{"formula": "SiHBr₂(ads) → SiBr₂(ads) + H(ads) on tetragonal MoSi₂(110) (Mo/Si termination)", "xc": "r²SCAN+rVV10//rev-vdW-DF2", "remark": "the same calculation in rev-vdW-DF2 missed its lab check", "activation barrier relative to the adsorbed reactant [eV]": 0.76}
{"formula": "reaction [Si(C₃H₂O₄)(OH)₄]²⁻ + C₃H₄O₄ ⇌ [Si(C₃H₂O₄)₂(OH)₂]²⁻ + 2 H₂O in aqueous solution", "case": "ligand, in any protonation state: malonate", "xc": "r²SCAN-D4/SMD//B3LYP-D4 with 12 explicit outer waters", "remark": "not checked against measurements, and ωB97M-V/SMD's mean absolute error on binding constants is 2.5 log units; a species often fell apart among outer waters", "decimal logarithm of the equilibrium constant K at 25 °C": 5.9}
{"formula": "a-Ga-Zn-O (cation ratio Ga:Zn = 1:5)", "case": "O atom (bonded to 1 Ga and 3 Zn; 2.82 Å from the defect) at interstitial H (charge -1; as H on metal; nearest metals Zn at 1.6 Å, Zn at 1.7 Å, Zn at 2.5 Å, Zn at 3.0 Å and Ga at 3.0 Å)", "xc": "LAK on r²SCAN geometries", "remark": "such values missed their lab check; a learned potential made the glass; usually not the lowest form at this charge; includes a lasting rearrangement of the glass", "¹⁷O C_Q [MHz]": 2.65}
{"formula": "F-covered RuAl(110) (1.0 F/nm² on the terrace)", "case": "etch step *RuF2 + *F → RuF3(g) (the Ru is an adatom, and takes F from the terrace), cell area 1.00 nm²", "xc": "RPBE//r²SCAN+rVV10", "remark": "not checked against measurements; its electronic state is in doubt; r2SCAN+rVV10's magnetism here may be an artefact", "ΔE to the adsorbed final state, prior to desorption [eV]": 0.77, "E_rxn to the adsorbed product (lowest-energy configuration found) [eV]": -0.06}
{"formula": "monoclinic HfO2", "sg": "P21/c", "case": "Sr on Hf's site next to interstitial H, charge 0, spin 1/2, about C1 symmetry, nucleus: O with 2 Hf at 2.03 to 2.10 Å, 1 O at 2.08 Å and 1 Sr at 2.36 Å, with the most spin", "xc": "DD-PBE0 on HSE06 geometries", "remark": "this charge is never the stable one", "¹⁷O isotropic hyperfine coupling constant [MHz]": -52.4, "¹⁷O dipolar hyperfine coupling T (A∥ = a_iso + 2T) [MHz]": -89.9, "e²qQ/h for ¹⁷O [MHz]": -8.99, "∫(ρ↑ − ρ↓) dV over the atom's Voronoi cell [electrons]": 0.551}
{"formula": "α-Al₂O₃(1-102) after hydroxylation, with 4.1 OH/nm² in terminal and 4.1 OH/nm² in bridging positions", "case": "intact adsorbed aniline, θ = 0.82 nm⁻²", "xc": "r²SCAN on r²SCAN+rVV10 geometries", "adsorbate-induced vacuum level shift relative to the adsorbate-free surface [eV]": -0.33}
{"formula": "wurtzite GaN", "case": "Fe–As complex (Fe(Ga)–As(N)), charge 0, spin 5/2, about C3v symmetry, nucleus: Ga with 3 N at 1.93 to 1.94 Å and 1 As at 2.27 Å, 3.8 Å from the atom with the most spin, mean of 3 alike", "xc": "DFT-HSE06", "⁶⁹Ga nuclear quadrupole coupling eQV_zz/h [MHz]": 5.46, "EFG asymmetry (V_xx − V_yy)/V_zz": 0.32, "∫(ρ↑ − ρ↓) dV over the atom's Voronoi cell [electrons]": 0.023, "s-orbital spin population in the atom's PAW sphere [electrons]": 0.002, "p contribution to the site's PAW-sphere spin magnetisation [electrons]": 0.008, "d-orbital spin population in the atom's PAW sphere [electrons]": 0.004}
{"formula": "Ge(100)-(2×1) with one OH and one H coadsorbed on each dimer in a non-alternating arrangement along the row", "case": "Hf atom (in C11H24HfN3; bonded to 3 N and 5 C, and to O of the surface) of reacted HfCp(NMe2)3 (turned into C11H24HfN3 (with H from the slab, on O)), θ = 0.78 nm⁻²", "xc": "HSE06 ΔSCF on r²SCAN+rVV10 geometries", "remark": "not checked against measurements; other products may be lower; less sure for a transition metal in a compound", "shift in Hf 4f7/2 binding energy from that of Hf bound to 3 N and 5 C in tris(dimethylamido)cyclopentadienylhafnium vapour [eV]": -0.27}
{"formula": "non-crystalline In–Ga–Zn oxide with [In]:[Ga]:[Zn] = 3:2:1", "case": "mean spectrum of 8 random O atoms, quenched sample no. 8, free of defects, convolved with a 1 eV broadening function, energies calibrated on the observed peak of ZnO", "xc": "r²SCAN with a full core hole", "remark": "not checked against measurements; a learned potential made the glass", "O K-edge absorption cross section at the 1st of 2 peaks [Mb]": 0.94, "O K-edge XAS intensity at the top of peak 2 of 2 (as a cross section) [Mb]": 0.86}
{"formula": "the reaction Al(CH3CH(CH2)CH3)3Cl* + Cu* → Al(CH3CH(CH2)CH3)2Cl* + Cu(CH3CH(CH2)CH3)* on Al/Cu-terminated θ-CuAl2(101)", "xc": "harmonic transition-state theory on r²SCAN+rVV10//rev-vdW-DF2", "remark": "the same calculation in rev-vdW-DF2 missed its lab check on barriers; a bond is so stretched that an adsorbate may be little more than its pieces; only an estimate, as no saddle converged", "log₁₀(k_−1/s⁻¹), reverse step, per site with θ = 1 for each reacting adsorbate, T = 300 °C": 0.6}
{"formula": "clean Ge(001)-2×1", "case": "neutral S atom on Ge's site, 1.28 nm² cell", "xc": "RPBE//r²SCAN+rVV10", "remark": "r2SCAN+rVV10 missed its lab check; may include the trapping of the dopant's carrier", "E(top layer) − E(layer 9) [eV]": -2.55, "segregation energy to the 2nd atomic layer from the 9th (negative = energetically favored) [eV]": -1.14, "segregation energy from layer 9 to layer 3 (between dimer rows), negative if favorable [eV]": -0.39, "E(layer 3, under a dimer row) − E(layer 9) [eV]": -0.88, "E_seg(9→6), negative = favourable [eV]": -0.11}
{"formula": "AlP", "sg": "F-43m", "case": "(1 1 1) surface, 19.0 Å thick slab, stepped cut, 7.74 × 7.74 Å surface cell, γ = 60°, P atom 0.87 Å below the topmost atom on one of the two faces", "xc": "DFT-r2SCAN", "remark": "may depend on the slab's thickness", "partial charge from Bader analysis [e]": -2.08, "d_min(P-Al) [angstrom]": 2.307}
{"formula": "aqueous cleavage of the Si-O bond of Si(OH)F2-OH by two HF", "case": "3 additional explicit water molecules, 1 M preassociated etchant, associative pathway", "xc": "r²SCAN-D4/SMD//B3LYP-D4", "remark": "this method missed its lab check; the change with temperature is unreliable", "log10 of the Eyring rate constant per bond (s⁻¹) at 80 °C and 1 M preassociated etchant": 6.6}
{"formula": "an O vacancy with added 2 H near the interface of orthorhombic Hf0.5Zr0.5O2(100) on amorphous SiO2", "case": "0.3 Å into the orthorhombic Hf0.5Zr0.5O2 from interface 1", "xc": "HISS", "remark": "one site in one model; a metastable level in HSE06; the passivant doesn't stay bonded at the defect; its depth differs with its charge; the same calculation in HSE06 missed its lab check", "ε(+3/+2) − E_VBM (orthorhombic Hf₀.₅Zr₀.₅O₂) [eV]": 2.17}
{"formula": "antipolar orthorhombic (Pbca) HfO2 with N on 1.56% of the anion sites and F on 1.56% of the anion sites", "case": "variable-cell relaxation to zero stress, Hf₃₂O₆₂NF supercell", "xc": "DFT (LDA)", "remark": "not checked against measurements", "E − E_Pca2_1 [meV per formula unit]": -16.8}
{"formula": "Si₀.₅Ge₀.₅(100) decorated with OH on each dimer's Si atom and H on its Ge atom, zigzag along the row", "case": "gain peak (mostly the antisymmetric C-H stretch of CH3 bonded to N; the lower in wavenumber of 2 such) in the infrared difference spectrum (after less before, reacting groups only, field normal to the surface, 20 cm-1 line width) of the step O-H* + Hf(NMe2)4 → O-Hf(NMe2)3* + HNMe2, simulation cell of 1.2 nm²", "xc": "r²SCAN+rVV10", "remark": "not checked against measurements; one random arrangement of the alloy; the product may have lower forms", "height-matched single-line IR intensity gained per simulation cell [km/mol]": 130}
{"formula": "bare monoclinic-phase ZrO₂ (-111) substrate", "case": "surface O atom (bonded to 2 Zr, and to Al of the adsorbate; level with the adsorbate-free surface's top heavy atom) beside intact adsorbed AlEt3, θ = 0.75 nm⁻²", "xc": "HSE06 ΔSCF on r²SCAN+rVV10 geometries", "remark": "its lab check passed, but had no case like this", "O 1s binding energy (referenced to the vacuum level of the adsorbate-free surface, calibrated to one measured line) [eV]": 534.87, "O 1s BE shift from the substrate signal [eV]": -0.30}
{"formula": "oxygen vacancy (V_O) in amorphous indium gallium oxide with In:Ga = 1:5", "case": "180-atom model no. 6", "xc": "r²SCAN + transition-state theory", "remark": "a learned potential made the glass; not checked against measurements; corrected for the glass's own relaxation", "base-10 logarithm of the defect diffusivity in cm²/s at 200 °C in the +2 charge state": -21.3, "base-10 logarithm of the defect diffusivity in cm²/s at 300 °C in the +2 charge state": -17.7, "base-10 logarithm of the defect diffusivity in cm²/s at 400 °C in the +2 charge state": -15.2}
{"formula": "an O vacancy with added S near the interface of amorphous HfO2 on amorphous InGaZn4O7", "case": "0.6 Å into the amorphous InGaZn4O7 from interface 1", "xc": "TASK", "remark": "one site in one model; the glass itself may hold the carrier; the passivant doesn't stay bonded at the defect; includes a wider rearrangement of the stack; an unsure charge correction; the same calculation in HSE06 missed its lab check", "thermodynamic charge-state transition energy (+6/+4) measured from the valence band top of amorphous InGaZn₄O₇ [eV]": 0.98}
{"formula": "pristine titanium (0001) substrate", "case": "surface Ti atom (bonded to H and 9 Ti; level with the adsorbate-free surface's top heavy atom; one of 2 alike) beside the adsorbed product of the step H2O → OH* + H* (H2O dissociates at a bond to H), θ = 0.84 nm⁻²", "xc": "PBEsol ΔSCF on r²SCAN+rVV10 geometries", "remark": "its lab check passed, but had no case like this; the product may have lower forms", "BE(Ti 2p3/2) relative to the Fermi edge with single-line experimental calibration [eV]": 453.74, "Ti 2p3/2 BE shift from the substrate signal [eV]": 0.00}
{"formula": "Br–Si(100)(2×1) with one Si–Br bond per dimer atom", "case": "surface Br atom (bonded to Al of the adsorbate; 2.8 Å above the adsorbate-free surface's top heavy atom) beside reacted AlMe2Cl (split into CH3AlBrCl (with Br from the slab, with no bond to the surface) and CH3 (on Si)), θ = 0.85 nm⁻²", "xc": "PBEsol ΔSCF on r²SCAN+rVV10 geometries", "remark": "its lab check passed, but had no case like this; other products may be lower", "Br 3d5/2 binding energy (referenced to the vacuum level of the adsorbate-free surface, calibrated to one measured line) [eV]": 74.24}
{"formula": "C-type O₃Y₂", "case": "Ca dopant on an Y site (Ca(Y)), charge state -1, at the Y site with 6 O neighbors at 2.28 Å", "xc": "DFT-r2SCAN", "remark": "such values missed their lab check", "initial-state O 1s BE shift vs. the perfect crystal (avg. of 6 atoms, 2.4 Å from defect center) [eV]": -0.55}
{"formula": "a-In-Zn-O (cation ratio In:Zn = 2:1)", "case": "In atom (bonded to 6 O; 3.71 Å from the defect) at an O vacancy (charge +2; the missing O was bonded to 3 In; nearest metals In at 2.3 Å, In at 2.7 Å, In at 2.8 Å, Zn at 2.9 Å and Zn at 3.0 Å)", "xc": "LAK on r²SCAN geometries", "remark": "such values missed their lab check, which had only other elements; a learned potential made the glass; includes a lasting rearrangement of the glass; the sign means little, as η is near 1", "nuclear quadrupole interaction constant C_Q(¹¹⁵In) [MHz]": -136}
{"formula": "BN", "sg": "F-43m", "case": "Mg on B's site next to interstitial H, charge +1, spin 1/2, about Cs symmetry, nucleus: B with 4 N at 1.52 to 1.57 Å, 1.52 Å from the atom with the most spin", "xc": "r²SCAN on HSE06 geometries", "remark": "probably depends on the cell's size; in a test radical the isotropic part was over 25% off the all-electron value", "¹¹B Fermi contact term A_iso [MHz]": -12.4, "b(¹¹B) (A∥ = a + 2b) [MHz]": -0.79}
{"formula": "t-phase HfO₂ (P42/nmc) with 3.12% Be (cation-site basis) and 1.56% compensating O vacancies (O-site basis)", "case": "epitaxially strained to the (111) plane of the polar phase at -2% biaxial strain, in its own lowest-energy orientation, single Hf₃₁BeO₆₃ SQS", "xc": "DFT-PBEsol", "remark": "the same calculation in r2SCAN+rVV10 missed its lab check; the tetragonal cell is distorted, and is tetragonal only on average", "mean static dielectric constant at fixed strain": 29.4, "static permittivity normal to the film at fixed strain, with its fourfold axis at about 55° to the film's normal": 31.2, "minimum principal value of the static relative permittivity tensor at fixed strain": 20.2, "intermediate principal value of the clamped static dielectric tensor": 33.9, "highest principal static relative permittivity at constant strain": 34.2}
{"formula": "bare β-Si3N4(0001)", "case": "C atom (in C3H7O; bonded to 3 H and C; one of 2 alike) of reacted AlMe2(OiPr) (split into Al (on N), 2 × CH3 (on Si) and C3H7O (on Si)), coverage 0.67 per nm²", "xc": "PBEsol ΔSCF on r²SCAN+rVV10 geometries", "remark": "not checked against measurements; the surface is metastable, as it has a lower form; other products may be lower", "C 1s core-level shift with respect to C bound to 3 H and one C in gas-phase dimethylaluminum isopropoxide (DMAI) [eV]": -0.47}
{"formula": "single cobalt atom substituted into the ruthenium lattice 2.3 Å beneath the (10-11) face", "xc": "rev-vdW-DF2", "remark": "a lower magnetic state may have been missed", "Co height above the topmost atoms of the clean surface [angstrom]": -2.29, "Co off-centering distance [angstrom]": 0.02, "distance from the cobalt atom to its nearest ruthenium neighbor [angstrom]": 2.49, "QTAIM charge of Co [e]": 0.11, "maximum host-atom displacement Δr_max [angstrom]": 0.07}
{"formula": "amorphous Ga-Zn oxide (Ga:Zn = 1:2)", "case": "Zn atom (bonded to 4 O; 2.39 Å from the defect) (the higher in coupling of 2 such) at interstitial H (charge -1; as a hydroxyl; nearest metals Zn at 2.4 Å, Zn at 2.4 Å, Zn at 2.4 Å, Zn at 2.7 Å and Ga at 2.9 Å)", "xc": "LAK on r²SCAN geometries", "remark": "such values missed their lab check; a learned potential made the glass; it may ionize in a larger cell; metals trap two of the electrons, and in HSE06 such forms are almost never as stable as charge +1; includes a lasting rearrangement of the glass", "⁶⁷Zn C_Q [MHz]": 38.3}
{"formula": "amorphous Ta3N5", "case": "one N2 molecule, at one cell's lowest site, centred 2.54 Å from the nearest atom of the undisturbed glass, closest contact N to Ta 2.33 Å", "xc": "r²SCAN on r²SCAN+rVV10 geometries", "remark": "not checked against measurements; a learned potential made the glass; bonds of the glass change; for the intact gas, which may also react with the glass", "E_sol (vs. free gas, < 0 if bound) [eV]": 1.33}
{"formula": "wurtzite AlN", "sg": "P6₃mc", "case": "vacancy–Y complex (V(N)–Y(Al)), charge 0, spin 1/2, about Cs symmetry, nucleus: N with 4 Al at 1.87 to 1.90 Å, 3.68 Å from the atom with the most spin, mean of 2 alike", "xc": "r²SCAN on HSE06 geometries", "∫(ρ↑ − ρ↓) dV over the atom's Voronoi cell [electrons]": 0.045}
{"formula": "OH-terminated amorphous InGaZnO₄ (6.9 OH nm⁻²)", "case": "band of the bend of OH bonded to Ga (the lower in wavenumber of 2 such; one mode per cell) at the reacting site after the step O-GaMe2* + H2O → O-GaMe(OH)* + CH4 (earlier: GaMe3 binds at O-H and loses Me as CH4), simulation cell of 1.2 nm²", "xc": "DFT-PBEsol", "remark": "such values missed their lab check in r2SCAN+rVV10; one small patch, and a learned potential made the glass; the product may have lower forms", "vibrational frequency in the harmonic approximation [cm⁻¹]": 842}
{"formula": "hydroxylated hexagonal La₂O₃(0001) (10.0 OH/nm²)", "case": "surface O atom (bonded to 2 H and 2 La; donating an H bond to F, donating an H bond to O; 0.2 Å above the adsorbate-free surface's top heavy atom) beside the adsorbed product of the step O-H* + WF6 → O-WF5* + HF, θ = 0.83 nm⁻²", "xc": "r²SCAN on r²SCAN+rVV10 geometries", "remark": "one of several forms of this termination; the surface is metastable, as it has a lower form; the product may have lower forms", "Bader charge on O in the ground state [e]": -1.39}